* TaTi2N3 (Immm): PBEsol+DMFT largest long-lived d-shell local moment in the paramagnetic state 0.109 μ_B, largest instantaneous d-shell magnetic moment 1.449 μ_B, QP mass enhancement 1.156